First-principles data

Compound  Symmetry  System  Method  Remark  Result
clean monoclinic ZrO2(001) surface  -  surface O atom (bonded to 2 Zr, and to Mo of the adsorbate; 0.4 Å above the adsorbate-free surface's top heavy atom; one of 2 alike) beside reacted MoO2Cl2 (split into ClMoO2 (on O and Zr) and Cl (on Zr)), coverage 0.93 per nm²  r²SCAN on r²SCAN+rVV10 geometries  the surface is metastable, as it has a lower form; other products may be lower  Bader charge of O (ground state) -1.19 e; Bader charge of O (with the core hole, counting its charge) -0.78 e; range of the initial-state O 1s shifts over the like atoms (highest less lowest) 0.13 eV
amorphous SiO2 with 4.1 OH per nm²  -  surface O atom (bonded to Si, and to Ru of the adsorbate; 0.5 Å below the adsorbate-free surface's top heavy atom; one of 2 alike) beside the adsorbed product of the step O-H* + O-Ru(C5H5)* → (O)2Ru* + CpH (earlier: RuCp2 binds at O-H and loses Cp as CpH), coverage 0.69 per nm²  r²SCAN on r²SCAN+rVV10 geometries  one small patch, and a learned potential made the glass; the surface is metastable, as it has a lower form; the product may have lower forms  Bader charge of O (ground state) -1.32 e; Bader charge of O (with the core hole, counting its charge) -0.79 e; local spin moment of O (ground state) 0.18 μB; local spin moment of O (with the core hole) 0.05 μB; range of the initial-state O 1s shifts over the like atoms (highest less lowest) 0.12 eV
m-HfO2  -  tungsten in an interstitial position (W_{i}), charge +4  DFT (r2SCAN)  the ground state's spin is unsure  Bader charge of O (mean over 4 atoms 2.0 Å from the defect's centre) -1.25 e; Bader charge of O (one atom 2.1 Å from the defect's centre) -1.25 e; Bader charge of O (one atom 2.2 Å from the defect's centre) -1.31 e; Bader charge of O (one atom 2.3 Å from the defect's centre) -1.33 e; Bader charge of Hf (one atom 2.5 Å from the defect's centre) 2.41 e; Bader charge of Hf (one atom 2.9 Å from the defect's centre) 2.63 e
hydroxylated α-Al2O3(0001) (15.3 bridging OH/nm²)  -  O atom (in a molecule with no bond to the surface; bonded to H and O; accepting an H bond from O) of intact adsorbed H2O2, coverage 0.73 per nm²  r²SCAN on r²SCAN+rVV10 geometries  less sure, as electrons probably drifted into a level that the hole pulls down  Bader charge of O (with the core hole, counting its charge) -0.40 e; adsorbate's gain of Bader electrons with the core hole (which overstates the charge transfer) 0.24
hydroxylated hexagonal La2O3(0001) with a surface OH concentration of 10.0 × 10¹⁴ cm⁻²  -  surface O atom (bonded to 2 H and 2 La; donating an H bond to F, donating an H bond to O; 0.1 Å above the adsorbate-free surface's top heavy atom) beside reacted HF (split into F (on La) and H (on O)), coverage 0.83 per nm²  r²SCAN on r²SCAN+rVV10 geometries  one of several forms of this termination; the surface is metastable, as it has a lower form; other products may be lower  Bader charge of O (ground state) -1.42 e
Hf1 O4 Zr1  Pc  tungsten–vacancy defect pair (W_{Hf}–V_{O}), polar orthorhombic phase, Hf and Zr in alternate (001) planes, charge -2, on the O site with 2 Zr at 2.04 to 2.16 Å and 1 Hf at 2.13 Å  DFT (r2SCAN)  -  Bader charge of O (one atom 3.7 Å from the defect's centre) -1.30 e; Bader charge of O (one atom 3.8 Å from the defect's centre) -1.29 e; Bader charge of O (one atom 4.0 Å from the defect's centre) -1.35 e; Bader charge of O (one atom 4.6 Å from the defect's centre) -1.33 e; Bader charge of Zr (one atom 4.9 Å from the defect's centre) 2.67 e